r2SCAN gives amorphous Ge89Ti11 oxide (remark: a learned potential made the glass) an εs of 6.33.
r2SCAN gives amorphous 63.9In2O3·36.1MgO (remark: a learned potential made the glass) an εs of 14.7.
r²SCAN with HSE06's shift gives amorphous Si43Ge5Se45S7 (remark: a learned potential made the glass) a refractive index at 1550 nm of 2.521.
r2SCAN gives amorphous Hf0.57Al0.43O1.276N0.339 (remark: a learned potential made the glass) an εs of 17.4.
a learned potential predicts that amorphous Ga9Ge30Si7Se54 has a mass per unit volume of 4.417 g/cc, a number density of atoms of 36.60 atoms/nm³ and a ⟨r⟩ of 3.023.
r2SCAN predicts that amorphous 47.5ZrO2·39.5TiO2·13Ta2O5 (remark: a learned potential made the glass) has an εs of 24.0.
r²SCAN with HSE06's shift gives amorphous Hf85La15 oxynitride with 19% N (remark: a learned potential made the glass) a theoretical Tauc bandgap Eg of 4.04 eV and a refractive index at 633 nm of 2.209.
r2SCAN gives amorphous (SnO2)0.889(In2O3)0.111 (remark: a learned potential made the glass) an εs of 14.3.
r²SCAN+rVV10 predicts that amorphous 77HfO2·23MgO (remark: a learned potential made the glass) has a density (d) of 8.568 g/cc, a Young's modulus (Y) of 152 GPa, an average cation coordination number of 6.11, a mean bond length ⟨d⟩ of 2.093 Å and an energy of formation from the elements of -3.60 eV per atom.
HSE06 predicts that amorphous Si0.61Ta0.39O1.238N0.638 (remark: a learned potential made the glass) has a theoretical Eg including tail states of 3.32 eV.
r²SCAN+rVV10 predicts that amorphous 76.5HfO2·23.5Ta2O5 (remark: a learned potential made the glass) has a density (d) of 8.873 g/cc, a Young's modulus (Y) of 133 GPa, an average cation coordination number of 6.22, a mean bond length ⟨d⟩ of 2.066 Å and an energy of formation from the elements of -3.44 eV per atom.
r²SCAN+rVV10 predicts that amorphous Si25As5Se70 (remark: a learned potential made the glass) has a density (d) of 3.483 g/cc, a Young's modulus (Y) of 11.5 GPa, a ⟨CN⟩ of 2.55, a mean bond length ⟨d⟩ of 2.312 Å and an energy of formation from the elements of -0.312 eV per atom.
r²SCAN with HSE06's shift predicts that amorphous Ge33Te32Se35 (remark: a learned potential made the glass; this method failed a lab check: Tauc gap, between like materials) has a theoretical Tauc bandgap Eg of 0.926 eV.
r²SCAN+rVV10 gives amorphous 83HfO2·17Al2O3 (remark: a learned potential made the glass) a density (d) of 8.080 g/cc, a Young's modulus (Y) of 163 GPa, an average cation coordination number of 5.95, a mean bond length ⟨d⟩ of 2.043 Å and an energy of formation from the elements of -3.60 eV per atom.
r²SCAN with HSE06's shift gives amorphous Ge50Se50 (remark: a learned potential made the glass; this method failed a lab check: Tauc gap, between like materials) a theoretical Tauc bandgap Eg of 0.841 eV.
r²SCAN with HSE06's shift predicts that amorphous 86.9Ta2O5·13.1TiO2 (remark: a learned potential made the glass) has a theoretical Tauc bandgap Eg of 4.52 eV and a refractive index at 633 nm of 2.124.